LAK + Boltzmann transport with a constant mean free path gives Ga₁₂PtY₄ [Im3̄m, no. 229] (structure optimized with r2SCAN) (remark: the same calculation in r2SCAN missed its lab check) an apparent carrier density 1/(e·abs(⟨R_H⟩)) at 295 K of 1.98 ×10²² cm⁻³ and a Hall-effect mobility at 295 K per nm of carrier mean free path of 1.13 cm²/Vs.
r²SCAN+rVV10 gives a surface Ru atom (bonded to 6 Al and 4 Ru, and to F of the adsorbate; level with the adsorbate-free surface's top heavy atom; one of 3 alike) beside reacted SF4 (split into FS (on Ru), F (on Al) and 2 × F (on Al and Ru)) on clean RuAl(110) (adsorption density 1.00 nm⁻²) (remark: other products may be lower) a minimum Ru–Al bond length of 2.47 Å, a d_max(Ru–Al) of 2.70 Å, a smallest bond length d(Ru–Ru) of 2.75 Å, a largest bonded Ru–Ru distance of 3.16 Å and a ruthenium–fluorine bond distance to the adsorbate of 2.39 Å.
one-shot HSE06 on r²SCAN+rVV10 orbitals and geometries predicts that a free-standing (110) film of 2 cation layers cut from tetragonal (P42/nmc) Hf0.5Zr0.5O2 (indexed on a 3.6 × 3.6 × 5.2 Å cell, Hf and Zr in alternate planes, with 2 × (O replaced by 2 F) on each face per 26 Å² cell) (remark: not checked against measurements; the film left that phase as it relaxed, and what it became depends on the search) has a surface excess energy per unit area, averaged over the top and bottom surfaces and referenced to the crystal and free HF and H₂O at 0 K of -1.515 J/m2 and an energy with respect to the bulk monoclinic (P21/c) phase and isolated HF and H₂O molecules at 0 K of -1114.1 meV per cation.
PBE0-D3(BJ)/SMD//B3LYP-D4 predicts that the aqueous cleavage of the Si-O bond of SiF3-OSO2OH (a cluster model of SiO2 in sulfuric acid) by acid hydrolysis with H3O⁺ (3 additional explicit water molecules, 1 M etchant, associative mechanism) (remark: this method missed its lab check; probably too high, as the hydronium must stay beside the bond) has a Gibbs free energy of the fourth transition state (Si-O bond cleavage) relative to the separated reactants at 25 °C of 11.6 kJ mol⁻¹ and a free energy of the product complex with respect to the isolated reactants at 25 °C of -11.0 kJ mol⁻¹.
DFT-r2SCAN predicts that an O atom (bonded to 2 Ga; 3.88 Å from the defect) at an O vacancy (charge 0; the missing O was bonded to 2 Ga and 1 Zn; nearest metals Ga at 1.3 Å, Ga at 1.7 Å, Zn at 2.3 Å, Ga at 3.1 Å and Zn at 3.1 Å) in amorphous multicomponent oxide with In, Ga and Zn cations in a mole ratio of 1:3:6 (remark: not checked against measurements; a learned potential made the glass; with the core hole its sign may differ) has an initial-state O 1s binding energy relative to the average for oxygen in the defect-free film of -0.47 eV and an initial-state O 1s core-level binding energy shift relative to the same atom in the defect-free structure of 0.21 eV.
scalar-relativistic r²SCAN predicts that a two-atom system of uncharged Sr and Mo in free space (zero of energy at infinitely separated atoms, lowest electronic state obtained) (remark: not checked against measurements) has a two-body interaction energy at 2.4 Å separation of 0.558 eV, a two-body interaction energy at 2.6 Å separation of 0.224 eV, a two-body interaction energy at 2.8 Å separation of -0.104 eV and a two-body interaction energy at 3 Å separation of -0.407 eV.
rev-vdW-DF2//r²SCAN+rVV10 gives MoF₆ adsorbed on hydroxylated m-HfO₂(1̄11), 2.3 terminal + 2.3 bridging OH nm⁻² (molecularly adsorbed at 0.76 per nm²) (remark: not checked against measurements; partly dissociated, with a bond stretched by over 18%) an adsorbate binding energy E_b (more negative = stronger binding) of -2.04 eV.
scalar-relativistic MP2 gives a two-atom system of uncharged N and Zn in free space (lowest electronic state found, classical scattering, repulsive part of the potential, vs. center-of-mass energy) (remark: not checked against measurements; less sure, as one determinant describes the pair poorly) a cross section for momentum transfer at an energy of 100 eV of 2.14 Å², a cross section for momentum transfer at an energy of 300 eV of 1.19 Å², a cross section for momentum transfer at an energy of 1000 eV of 0.580 Å² and a cross section for momentum transfer at an energy of 3000 eV of 0.250 Å².
ωB97M(2)//PBE0-D3(BJ) gives the gas-phase reaction In(OEt)3 + H2S → In(OEt)2(SH) + EtOH (remark: not checked against measurements; the reactants first form a complex; the barrier from the reactants' complex may be much higher) a one-step barrier height in enthalpy at 298 K with respect to the free reactants of -41.4 kJ mol⁻¹.
HSE06 ΔSCF on r²SCAN+rVV10 geometries predicts that an N atom (in C4H12HfN2; bonded to 2 C and Hf; one of 2 alike) of the adsorbed product of the step O-H* + O-Hf(NMe2)3* → (O)2Hf(NMe2)2* + HNMe2 (earlier: Hf(NMe2)4 binds at O-H and loses NMe2 as HNMe2) on hydroxylated hexagonal La₂O₃(0001) with a surface OH concentration of 10.0 × 10¹⁴ cm⁻² (adsorption density 0.83 nm⁻²) (remark: not checked against measurements; one of several forms of this termination; the surface is metastable, as it has a lower form; the product may have lower forms; a little less sure, as it converged slowly) has a N 1s XPS chemical shift vs. N bonded to 2 C and one Hf in gaseous tetrakis(dimethylamido)hafnium of -2.00 eV.
r²SCAN+rVV10 predicts that the ligand transfer O* + MoF6 → O-MoF5* + F*, which hands F to a top Ga atom (originally bonded to 3 O) on pristine β-Ga₂O₃(010) (cell area 1.37 nm²) (remark: the surface is metastable, as it has a lower form) has an interatomic F-Ga distance in the activated complex (bond made by the reaction) of 1.76 Å, an interatomic Mo-O distance in the activated complex (bond made by the reaction) of 2.01 Å, a Mo-F separation at the saddle point (bond broken in the reaction) of 2.93 Å and a minimum possible magnitude of the TS imaginary frequency of 59 cm^-1.
DFT-HSE06 predicts that Ni migration by the interstitial mechanism in wurtzite GaN [P63mc] (path: the lowest for long-range travel within one plane, charge +2) (remark: a rival form or path lies close; the supercell may bias an open shell's anisotropy; not checked against measurements) has a ΔP_min, lowest principal value of the transition-state elastic dipole tensor less the orientational average of the ground-state one (P > 0 for expansion) of 4.8 eV, an intermediate principal value of the saddle-point elastic dipole tensor relative to the orientation-averaged ground state (positive = expansive) of 6.6 eV and a largest principal value of the saddle-point elastic dipole tensor relative to the orientationally averaged ground-state dipole tensor (positive for lattice expansion) of 17.0 eV.
rev-vdW-DF2 predicts that SiF3N(CH3)2 adsorbed on Si/Ti-terminated C54-TiSi2(131) (axes a < b < c) (remark: this method missed its lab check on binding energies) has a harmonic ΔG_ads at 200 °C, 10 Pa of 0.31 eV, a harmonic ΔG_ads at 300 °C, 10 Pa of 0.59 eV and a harmonic ΔG_ads at 400 °C, 10 Pa of 0.87 eV.
DFT-HSE06 gives Mg/Sn co-substituted wurtzite AlN with cation-site fractions of 4.17% Mg and 4.17% Sn (stress-free, Al₄₄Mg₂Sn₂N₄₈ SQS supercell, one configuration) (remark: the same calculation in r2SCAN+rVV10 missed its lab check) a basal-plane high-frequency permittivity ε_∞,11, 3 ∥ c of 4.22 and an electronic dielectric constant along [0001] of 4.41.
binary-encounter-Bethe (BEB) theory on Hartree-Fock orbitals with an ωB97M-V threshold predicts that gaseous SbBr2(NH2) (name: amidodibromoantimony) (remark: not checked against measurements) has a total electron-impact ionization cross section at 70 eV of 14.3 Å², a total electron-impact ionization cross section at 100 eV of 13.5 Å², a total electron-impact ionization cross section at 200 eV of 10.1 Å², a total electron-impact ionization cross section at 500 eV of 5.71 Å² and a total electron-impact ionization cross section at 1000 eV of 3.40 Å².
B3LYP-D4/C-PCM with no outer waters gives [IrCl(H₂O)₅]²⁺(aq) (octahedral structure, 2S + 1 = 1) (remark: a structure keeps a stray imaginary mode) a highest harmonic frequency of 3765 cm^-1.
DFT-r2SCAN gives a Ga atom (bonded to 4 O; 3.65 Å from the defect) at an O vacancy holding one H (charge +1; as H on metal; the missing O was bonded to 2 In and 2 Zn; nearest metals In at 1.9 Å, In at 2.4 Å, Zn at 2.8 Å, Zn at 2.8 Å and Zn at 3.0 Å) in amorphous InGaZnO₄ generated with a cooling rate of 270 K/ps (remark: not checked against measurements; a learned potential made the glass; without the cell's charged background, about 0.2 eV higher per unit of positive charge; with the core hole its sign may differ) an initial-state Ga 1s binding energy relative to the average for gallium in the defect-free film of -0.35 eV and an initial-state Ga 1s core-level binding energy shift relative to the same atom in the defect-free structure of 0.13 eV.
transition-state theory on ωB97M-V//PBE0-D3(BJ) predicts that the gas-phase reaction SiMe3(NiPr2) → SiHMe3 + iPrN=CMe2 (remark: not checked against measurements) has a log10(k∞/s⁻¹) at 200 °C of -23.1, a log10(k∞/s⁻¹) at 300 °C of -16.8 and a log10(k∞/s⁻¹) at 400 °C of -12.4.
LAK on r²SCAN geometries predicts that an O atom (bonded to 3 Ga and 1 Zn at 1.90 to 2.16 Å) in amorphous Ga-Zn oxide (Ga:Zn = 2:1) (defect-free, quenched sample 2) (remark: such values missed their lab check; a learned potential made the glass) has a ¹⁷O quadrupolar coupling constant C_Q of -1.84 MHz.
r²SCAN ΔSCF on r²SCAN+rVV10 geometries gives a Cl atom (in ClMoO2; bonded to Mo) of the adsorbed product of the step O-SiMe3* + MoO2Cl2 → O-MoO2Cl* + SiMe3Cl (earlier: SiMe3(NMe2) binds at O-H and loses NMe2 as HNMe2) on α-cristobalite SiO2(101) with 4.9 single silanols per nm² (coverage 0.61 per nm²) (remark: not checked against measurements; the product may have lower forms) a Cl 2p3/2 binding energy shift relative to Cl bonded to Mo in gas-phase MoO₂Cl₂ of -1.06 eV, a ΔBE_initial(Cl 2p3/2) vs. Cl bonded to Mo in MoO₂Cl₂(g) of -0.40 eV and a Cl 2p3/2 final-state shift (screening part only) vs. Mo-bonded Cl in MoO₂Cl₂(g) of -0.66 eV.
ωB97M-V/SMD//B3LYP-D4 with no outer waters predicts that the monocation [Au(NH₃)₂]⁺ in water solution (linear complex, total spin 0) has a Wiberg bond order of the Au–NH3 bond of 0.41.
PBE0-D3(BJ) on r²SCAN+rVV10 geometries predicts that the reaction Hf-O + NH3 → Hf-NH2 + H-O of one molecule with one Hf-O bond in amorphous HfSiO4 (at one 2.07 Å bond picked as typical, with the attacked Hf bonded to 6 O, and the leaving O to 1 Si and 2 Hf at angles of 100° and 141° to the bond) (remark: a learned potential made the glass) has a theoretical E_g (Γ point, unreacted cell without the molecule) of 6.57 eV and a theoretical Γ-point band gap of the supercell in the pre-reaction complex of 6.56 eV.
r²SCAN+rVV10 predicts that the reaction Si2H6(g) → Si2H5* + H* (dissociative adsorption) at the two atoms of one dimer (bare Si and bare Si) on clean Si(001)-(2×1) with one Ga atom in the nearest equivalent top-layer site not bonded to the reaction site (surface supercell of 2.36 nm²) has a transition-state interatomic distance of the Si–Si bond made in the reaction of 2.94 Å, a R(H-Si) in the transition-state geometry, new bond of 1.63 Å, a TS bond length of the Si–H bond that is cleaved of 1.68 Å and a lower bound on ν_imag at the transition state of 152 cm^-1.
r²SCAN+rVV10 predicts that one He atom in amorphous Si3N4 (remark: not checked against measurements; a learned potential made the glass) has a median E_a for permeation (highest transition state on the easiest route through the glass vs. the free gas, n = 5 cells) of 2.21 eV, a ZPE-corrected permeation barrier (highest point on the lowest-barrier path through the glass, relative to the free gas, median of 5 cells) of 2.30 eV, a median diffusion activation energy E_D (5 cells, maximum along the most favourable pathway through the glass, measured from the most stable site) of 2.10 eV and a median ZPE-corrected diffusion barrier over 5 cells, from the most stable site to the highest point of the easiest path through the amorphous network of 2.15 eV.
r²SCAN+rVV10 predicts that a shorted capacitor of tetragonal (P4mm) KNbO3 (001) between Ag(001) electrodes (17 cation planes thick, ending in KO, fcc Ag strained to fit the film, abrupt single-domain model, at the interface that the polarization points away from) (remark: not checked against measurements) has an areal number density of film O to electrode Ag contacts of 6.3 per nm², a shortest distance from a film oxygen atom to an electrode silver atom of 2.12 Å, an interatomic distance averaged over O(film)···Ag(electrode) contacts of 2.12 Å, an areal number density of film K to electrode Ag contacts of 31.7 per nm², a shortest distance from a film potassium atom to an electrode silver atom of 2.88 Å and an interatomic distance averaged over K(film)···Ag(electrode) contacts of 3.52 Å.
ωB97M-V without VV10//ωB97X-D3(BJ) gives gaseous WOF4(AsH3) (name: (arsine)tetrafluorooxotungsten) (remark: not checked against measurements) an isotropic static electronic polarizability of 11.5 Å3.
harmonic transition-state theory on RPBE//rev-vdW-DF2 gives NH₂NH* → NH₂N* + H* on Ir(111) a lg(k_fwd/s⁻¹) at 200 °C of 2.0, a lg(k_fwd/s⁻¹) at 300 °C of 4.0, a lg(k_fwd/s⁻¹) at 400 °C of 5.5 and a lg(k_rev/s⁻¹) at 300 °C, site-normalised, unit coverages of 2.2.
ωB97M-V//r²SCAN+rVV10 gives the etch step (*Si)2(*SiH)SiF + HF(g) + NH3(g) → (*Si)(*SiH)SiF2 + *SiH + NH3(g) (HF breaking the Si-Si back bond, with NH3 as the proton's relay) on H-terminated Si(100)-(2×1), one H per dimer atom (cell area 1.18 nm²) (remark: r2SCAN+rVV10 missed its lab check on barriers) an intrinsic activation energy (relative to the adsorbed reactant) of 0.96 eV, an E_TS relative to the separated reactants of -0.03 eV and a backward barrier from the adsorbed product state of 1.19 eV.
harmonic transition-state theory on rev-vdW-DF2 gives the reaction CHOH* → CH* + OH* on Mo/N-terminated β-Mo2N(001) (remark: this method missed its lab check on barriers; the saddle has no imaginary mode on a rigid slab) a lg(k_rev/s⁻¹) at 300 °C, site-normalised, unit coverages of -4.0.
LDA on r²SCAN+rVV10 geometries gives the 6-cation-layer brookite TiO₂(001) slab in vacuum (Miller indices referred to a 9.2 × 5.4 × 5.1 Å cell, clean surface) (remark: not checked against measurements) a γ_surf (mean of both faces) of 1.33 J/m2 and an absolute vacuum-level difference between the two surfaces of 0.00 eV.
LDA on PBEsol geometries gives randomly placed H atoms on N sites in TiN [Fm-3m] (2.9 per 100 lattice sites, or 6% of the N sites) a g(E_F), electronic density of states per atom at the Fermi level of 0.40 states/(eV atom).
DFT-PBEsol predicts that wurtzite GaN with 41.7% Lu on the cation sublattice (stress-free, Ga₂₈Lu₂₀N₄₈ SQS supercell, one configuration) (remark: the same calculation in HSE06 missed its lab check) has a theoretical band gap (counting any defect levels) of 1.98 eV.